Simulation summary

compound & symmetry & theory & remark & E_mix (ref. NiSi2 and RuSi2, both Fm-3m) [meV per atom] \\
\hline
NiRuSi4 & No. 123 & DFT (PBEsol) & doubtful: it includes the strain energy of another functional's geometry & -55.67 \\
Ni3RuSi8 & No. 221 & optB88-vdW & - & -54.72 \\